At the HSE06 on r2SCAN geometries level, an O atom (bonded to 2 In, 1 Ga and 1 Zn; 3.69 Å from the defect) at an O vacancy (charge +2; the missing O was bonded to 3 In; nearest metals In at 1.9 Å, In at 2.3 Å, In at 2.3 Å, Ga at 3.0 Å and Ga at 3.5 Å) in amorphous InGaZnO4 quenched at 3 K/ps (remark: such values missed their lab check; a learned potential made the glass) shows a C_Q(¹⁷O) of 2.31 MHz.